Computed values

ReMnCr₂Sc₄C₂Si₄ in P1 / DFT (r2SCAN) (remark: doubtful) / volume: 14.7 Å³/atom